According to r²SCAN, CaPd3H (Pm-3m) has a magnetic moment of 0.00 μB/atom.